r²SCAN run on MnRhS4 in P21/c finished: ⟨q_Bader⟩(Mn) = 0.91 e, ⟨q_Bader⟩(Rh) = 0.54 e, ⟨q_Bader⟩(S) = -0.36 e
r²SCAN run on TiReSi (titanium rhenium silicide) in P-62m finished: ⟨q_Bader⟩(Ti) = 1.45 e, ⟨q_Bader⟩(Re) = -1.02 e, ⟨q_Bader⟩(Si) = -0.43 e